First-principles data

Formula, Space group, System, Method, Remark, Result
the gas-phase ligand exchange CoCp2 + AlCl3 → CoCpCl + AlCpCl2, -, -, r2SCAN-D4//ωB97X-D3(BJ), not checked against measurements; spin-contaminated, "transition-state enthalpy at 298 K (relative to the separated reactants, doublet path, step 1 of 2) -8.3 kJ/mol"
Gd in place of Hf at the 180° domain wall on (100) in polar orthorhombic (Pca21) HfO2, -, "with the tetragonal pattern kept and the polar layers in register, charge -1, defect at (0, 0, 0) of the non-polar parent's cell, one defect per 51 Å² of wall, wall moving with oxygen staying in its cation tetrahedron", r2SCAN+rVV10, "not checked against measurements; the fixed cell favours places midway through a step; depends on the cell's width; uncorrected for its images' field, which can attract the wall", "barrier to the wall stepping through the defect in the more favourable direction 0.016 eV; harder-direction activation barrier for a domain-wall step across the defect 0.016 eV; overall activation energy for the domain wall to cross the defect, easier direction 0.407 eV; maximum cumulative energy rise as the domain wall passes the defect, harder direction 0.413 eV"
RuO(EtCp) adsorbed on Ru(10-11), -, -, rev-vdW-DF2, -, net Bader charge of the adsorbate -0.52 e; adsorption-induced work function change at a coverage of one adsorbate per 0.93 nm² -1.10 eV; largest harmonic frequency of the adsorbed species 3151 cm^-1
"post-reactive complex for Rh(CH2CHCH2)3 + SiH2Cl2 → RhH(CH2CHCH2)2 + SiHCl2CH2CHCH2 (ligand exchange, gas phase)", -, singlet state, ωB97X-D3(BJ), -, "ΔS(298 K, 1 bar) relative to separated reactants -164.2 J/(mol K); length of the additional Rh-Si bond between the two reactants 2.33 angstrom; Mayer bond order for the additional inter-reactant Rh-Si bond 0.62; length of the additional Rh-H bond between the two reactants 1.61 angstrom; Mayer bond order for the additional inter-reactant Rh-H bond 0.50; Hirshfeld charge of the first reactant fragment 0.16 e"
the gas-phase ligand exchange Ni(CH2CHCH2)2 + SiH2Cl2 → Ni(CH2CHCH2)Cl + SiH2ClCH2CHCH2, -, -, ωB97X-D3(BJ), -, r_Ni–Cl (new bond in product 1) 2.08 angstrom; MBO(Ni–Cl) for the new bond in the first product 0.92; Hirshfeld atomic charge of nickel in product 1 0.16 e; newly formed Si–C bond distance in product 2 1.87 angstrom; BO_Mayer(Si–C) of the new bond in product 2 1.05; Hirshfeld (stockholder) charge on the second product's Si atom 0.34 e
t-phase Hf0.5Zr0.5O2 (space group P42/nmc) with 6.25 cation% Si, -, "ε_xx = ε_yy = +2% referred to the polar phase's (111) plane, this phase's own lowest-energy orientation, one SQS realization, Hf15Zr15Si2O64", r2SCAN+rVV10, "the tetragonal cell is distorted, and is tetragonal only on average", volume per cation site 33.74 Å³; mean of the two in-plane normal stresses (positive in tension) 2.3 GPa
gas-phase reaction Mg(iPr-amd)2 + H2O → Mg(OH)(iPr-amd) + HiPr-amd, -, "iPr-amd: N,N'-diisopropylacetamidinato", transition-state theory on ωB97M-V, not checked against measurements; the saddle lies below the separated products; the reactants first form a complex; a lower saddle may have been missed; the barrier from the reactants' complex may be much higher, common logarithm of the pseudo-unimolecular rate constant in s⁻¹ at 200 °C with the co-reactant at 100 Pa 4.0; common logarithm of the pseudo-unimolecular rate constant in s⁻¹ at 300 °C with the co-reactant at 100 Pa 5.1; common logarithm of the pseudo-unimolecular rate constant in s⁻¹ at 400 °C with the co-reactant at 100 Pa 4.6
monolayer SnSe in the SnS structure, -, "with +4% biaxial strain applied, after relaxing an initially polar structure", HSE06 on r2SCAN+rVV10 geometries, not checked against measurements, computed energy gap 1.93 eV
gas-phase dissociative electron attachment e⁻ + SiH(OEt)2 → Si(OEt)2 + H⁻, -, -, CCSD(T)//ωB97X-D3(BJ), not checked against measurements, thermodynamic threshold energy at 0 K 0.96 eV
gas-phase dissociative ionization e⁻ + SeHEt → SeH + C2H5⁺ + 2 e⁻, -, -, PBE0-D3(BJ)//ωB97X-D3(BJ), not checked against measurements, thermodynamic threshold energy at 0 K 10.75 eV
appearance of H⁺ from gaseous ReH2 under electron impact (co-products: ReH + 2 e⁻), -, -, ωB97M-V//ωB97X-D3(BJ), not checked against measurements; a ground state's spin is unsure, thermodynamic threshold energy at 0 K 15.94 eV
amorphous In-Ga-Zn oxide (In:Ga:Zn = 4:2:3), -, nearest metal to an H on metal at an O vacancy holding one H (charge +1), HSE06 on r2SCAN geometries, such values missed their lab check; a learned potential made the glass; some sites include a lasting rearrangement of the glass, absolute ⁷¹Ga C_Q (highest of 7 sites where that metal is Ga) 28.0 MHz; std. dev. (1σ) of abs(C_Q) for ⁷¹Ga over 7 sites where the atom is Ga 6.4 MHz
"fluorine interstitial (F_i) in low-density amorphous InGaZnO4, density 5.24 g/cc", -, "q = -1, fluoride, d(F–In) = 2.20 Å, 2.30 Å, 2.60 Å", r2SCAN, a learned potential made the glass, highest harmonic LVM wavenumber of the defect in a rigid host 320 cm^-1; net Bader charge of that fluorine atom -0.81 e
Cl/Si(001)-(2×1), -, "reaction SiH4(g) + Cl* → H* + SiH3Cl(g) (exchange with a surface group; the two bonds swap partners) at a surface Si atom, 2.36 nm² simulation cell", transition-state theory on r2SCAN+rVV10, not checked against measurements, "log10 of the number of barrier crossings per second per free site from the gas at 1 Torr, 400 °C -8.3; log10 of the number of barrier crossings per second per free site from the gas at 1 Torr, 600 °C -5.7; log10 of the number of barrier crossings per second per free site from the gas at 1 Torr, 800 °C -4.0; log10 of the number of barrier crossings per second per free site from the gas at 1 Torr, 1000 °C -2.8"
amorphous phase of In-Ga-Zn-O with 1:2:1 cation stoichiometry, -, "O atom (bonded to 2 In and 1 Ga; 3.49 Å from the defect) at interstitial H (charge -1; as a hydroxyl; nearest metals In at 2.6 Å, Ga at 2.6 Å, In at 2.6 Å, Ga at 2.9 Å and Ga at 3.3 Å)", HSE06 on r2SCAN geometries, "such values missed their lab check; a learned potential made the glass; metals trap two of the electrons, and in HSE06 such forms are almost never as stable as charge +1; includes a lasting rearrangement of the glass", ¹⁷O C_Q 4.80 MHz
zinc-blende ZnSe, "F-43m, no. 216", "point defect Mg_Zn, electrically neutral", r2SCAN, -, diagonal element of the isotropic on-site force-constant matrix of Mg 6.9 eV/Å²
perovskite CaTiO3, -, "(001) film clamped to the lattice of SrVO3, space group P21/m, pseudocubic axes a ≤ b, single domain at 0 K and fixed strain", LDA, the same calculation in r2SCAN+rVV10 missed its lab check; functionals disagree over twofold along one direction; r2SCAN+rVV10 overestimates undoped CaTiO3's permittivity, static relative permittivity ε_r (lowest principal value) 169; middle principal value of the diagonalised static permittivity tensor 241; maximum principal static relative permittivity 257
RhAl, Pm-3m, "free-standing 0.77 nm thick (111) film, 9 atomic layers, both faces Al-terminated, 300 K, current along [10-1]", PBEsol on rescaled r2SCAN geometries, not checked against measurements, ballistic Landauer conductance per width 5.69 G₀/nm; area-specific ballistic conductance G_bal/A 0.571 ×10¹⁵ S/m²; per-area ballistic conductance ratio (G/A)/(G/A)_bulk 1.35; conductivity relative to bulk at the same constant relaxation time 1.24
organosilicate glass (SiCOH) with one methyl group to each Si (modelled as Si22C22O33H66), -, "reaction Si-CH3 + H2O → Si-OH + CH4 of one molecule with one Si-CH3 bond, lowest found in a search over such bonds", PBE0-D3(BJ) on r2SCAN+rVV10 geometries, the same calculation in r2SCAN+rVV10 missed its lab check on reaction energies; the glass is a bond-switching model, "reaction energy ΔE (from the isolated molecule and bare glass, byproduct released as gas, negative if favorable) -1.28 eV"
Pbcn Hf0.5Zr0.5O2 (010) slab in vacuum (5 cation layers), -, "hkl relative to a 4.9 Å × 5.7 Å × 5.2 Å cell, alternating Hf and Zr cation planes, unpassivated", r2SCAN+rVV10, not checked against measurements; the k-mesh can miss a band edge, E_vac − E_CBM(bulk) at the surface with the higher vacuum level 2.77 eV; bulk-referenced electron affinity (lower-vacuum-level side) 2.55 eV
B-tantalum pentoxide, -, point defect In_Ta, HSE06, -, emission FWHM at 300 K for electron capture in charge state -1 0.79 eV
the reaction MoO(NH2)Cl3* → MoO(NH2)Cl2* + Cl* on Mo/N-terminated β-Mo2N(001), -, -, rev-vdW-DF2, this method missed its lab check, activation barrier relative to the adsorbed reactant 0.17 eV
SiH2F* decomposition to SiH2* + F* on the Si termination of C49-TiSi2(021) in the a < c < b cell setting, -, -, r2SCAN+rVV10//rev-vdW-DF2, not checked against measurements, ΔE_rxn (species adsorbed separately) -0.03 eV
monoclinic zirconia, "P2_1/c, no. 14", "point defect C_i, charge +4, C1 symmetry, atom: the defect's C, with 3 O and 3 Zr as neighbours", r2SCAN, the structure may be metastable in r2SCAN, "highest single-atom vibrational wavenumber with all other atoms frozen 1319 cm^-1; ν̃_E (intermediate-stiffness axis, all other atoms fixed) 1225 cm^-1; ν̃_E (softest axis, all other atoms fixed) 751 cm^-1"